Calculated properties

Formula & Space group & Case & Functional & Remark & Result \\
\hline
SrLa$_{2}$ZrO$_{6}$ & R3 & point defect Ta$_{Zr}$, 1 in 4 & r²SCAN+D3(BJ)-ATM & - & total magnetic moment per cell 1 μB; largest atomic spin magnetic moment 0.334 μB \\
Sr2HfPbO6 & P21/c & N substituting for O (site 2 of 3), 1 in 24 & AM05 & - & total magnetic moment per cell 1 μB; largest atomic spin magnetic moment 0.799 μB \\
LiNbO3-type ZnGeO3 & R3c & Cu substituting for Zn, 1 in 8 & PBEsol & - & total magnetic moment per cell 1 μB; largest atomic spin magnetic moment 0.627 μB \\
GaAl$_{3}$As$_{4}$ & P3m1 & point defect Ga$_{As}$[0] (site 7 of 8), 64-atom cell & MS1 & doubtful & total magnetic moment per cell 0.174 μB; largest atomic spin magnetic moment 0.032 μB \\
metacinnabar (HgS) & - & point defect Zr$_{Hg}$, 12.5% Zr & PBEsol & doubtful & total magnetic moment per cell 0.186 μB; largest atomic spin magnetic moment 0.065 μB \\
AgCoF4 & P2/m & Ni substituting for Co, 1 in 4 & vdW-DF-cx & - & total magnetic moment per cell 2.999 μB; largest atomic spin magnetic moment 2.938 μB \\
ZrS$_{2}$ & - & vanadium-on-Zr substitution in a sheet, 25% V & HLE16 & - & total magnetic moment per cell 1 μB; largest atomic spin magnetic moment 2.020 μB \\
scheelite-type SrMoO$_{4}$ & I4$_{1}$/a & point defect Ti$_{Sr}$, 1 in 8 & r2SCAN & - & total magnetic moment per cell 2 μB; largest atomic spin magnetic moment 1.339 μB \\
CaLa$_{2}$HfO$_{6}$ & R3 & point defect Sb$_{Hf}$, 1 in 4 & WC & - & total magnetic moment per cell 1 μB; largest atomic spin magnetic moment 0.259 μB \\
Ba$_{2}$Sc$_{2}$O$_{5}$ & Cm & point defect F$_{O}$ (4-fold site), 1 in 20 & MS0 & - & total magnetic moment per cell 1 μB; largest atomic spin magnetic moment 0.122 μB \\
InGa$_{2}$AlAs$_{4}$ & Pmm2 & point defect V$_{Ga}$[0] (site 1 of 2), 32-atom cell & r²SCAN+D4 & doubtful & total magnetic moment per cell 0.032 μB; largest atomic spin magnetic moment 0.008 μB \\
scheelite HfGeO$_{4}$ & - & point defect Cu$_{Hf}$, 1 in 8 & r2SCAN & - & total magnetic moment per cell 3 μB; largest atomic spin magnetic moment 1.006 μB \\
BaSrGa4O8 & Imm2 & neutral Ga vacancy, 28-atom cell & PBEsol & - & total magnetic moment per cell 3 μB; largest atomic spin magnetic moment 0.603 μB \\
Ba$_{4}$NiO$_{6}$ & R-3c & point defect V$_{Ni}$[0], 44-atom cell & r2SCAN & - & total magnetic moment per cell 4 μB; largest atomic spin magnetic moment 0.198 μB \\
TiVMo$_{2}$O$_{10}$ & P4 & point defect W$_{Mo}$, 1 in 4 & N12 & - & total magnetic moment per cell 2.001 μB; largest atomic spin magnetic moment 0.861 μB \\
Heusler MnCo$_{2}$Si & Fm-3m & point defect Ga$_{Si}$, 1 in 8 & LDA & doubtful: the smearing may have much effect on the result & total magnetic moment per cell 38.62 μB \\
Cs$_{2}$AuAs & Cmcm & point defect V$_{Au}$[0], 32-atom cell & DD-RSH-CAM & doubtful & total magnetic moment per cell 1 μB \\
GaAl$_{5}$N$_{4}$P$_{2}$ & Cm & point defect Si$_{P}$ (site 2 of 2), 1 in 8 & AK13 & doubtful & total magnetic moment per cell 1 μB \\
MgCd$_{3}$Te$_{4}$ & Pm & point defect In$_{Cd}$ (site 3 of 3), 1 in 12 & HSE12s & doubtful & total magnetic moment per cell 1 μB \\
hexagonal InGaO$_{3}$ & - & point defect Mo$_{In}$, 1 in 6 & PBEsol & doubtful: the moment doesn't fit the electron count, so bands are partly filled on this k-mesh & total magnetic moment per cell 2.764 μB; largest atomic spin magnetic moment 1.483 μB \\
Mg$_{2}$SiO$_{4}$ & Cmc2$_{1}$ & point defect B$_{Si}$, 1 in 6 & LDA & - & total magnetic moment per cell 0.999 μB; largest atomic spin magnetic moment 0.460 μB \\
Li$_{2}$H$_{6}$PtO$_{6}$ & P-3 & point defect Pb$_{Li}$, 1 in 6 & TM & - & total magnetic moment per cell 0.996 μB; largest atomic spin magnetic moment 0.182 μB \\
orthorhombic AgGaS$_{2}$ & - & point defect Cl$_{S}$ (site 2 of 2), 1 in 16 & PBEsol & - & total magnetic moment per cell 0.926 μB; largest atomic spin magnetic moment 0.204 μB \\
SrSnS$_{3}$ & Cmcm & point defect As$_{S}$ (5-fold site), 1 in 18 & TASK & - & total magnetic moment per cell 1 μB; largest atomic spin magnetic moment 0.434 μB \\
Cs3RbK2Sb2 & P3m1 & Ba substituting for K (site 1 of 2), 1 in 8 & r2SCAN & doubtful: the moment doesn't fit the electron count, so bands are partly filled on this k-mesh & total magnetic moment per cell 0.750 μB; largest atomic spin magnetic moment 0.130 μB \\
SiSe2 & P21/c & Sb substituting for Se (site 2 of 4), 1 in 16 & LDA & - & total magnetic moment per cell 1 μB; largest atomic spin magnetic moment 0.775 μB \\
delafossite YCuO2 & R-3m & Mo substituting for Cu, 1 in 13 & PBEsol & - & total magnetic moment per cell 5 μB \\
cubic CaF$_{2}$ & - & point defect Nb$_{Ca}$, 12.5% Nb & TPSS & doubtful: a missing or small moment may come from starting with too little spin, or none & total magnetic moment per cell 1 μB; largest atomic spin magnetic moment 0.592 μB \\
HfZrTaS$_{6}$ & P3m1 & point defect Cr$_{Ta}$, 1 in 4 & r²SCAN+rVV10 & doubtful & total magnetic moment per cell 3.195 μB \\
Al$_{6}$BP$_{7}$ & R3m & point defect V$_{Al}$[0] (site 5 of 6), 56-atom cell & r²SCAN+rVV10 & doubtful: the moment doesn't fit the electron count, so bands are partly filled on this k-mesh & total magnetic moment per cell 1.221 μB; largest atomic spin magnetic moment 0.385 μB \\
BSF & Amm2 & point defect Li$_{i}$[0], 24-atom cell & LDA & doubtful & total magnetic moment per cell 0.000 μB; largest atomic spin magnetic moment 0.000 μB \\
MnBi$_{2}$S$_{4}$ & I4$_{1}$/amd & point defect Ag$_{Mn}$, 1 in 4 & MS1 & - & total magnetic moment per cell 4 μB; largest atomic spin magnetic moment 4.269 μB \\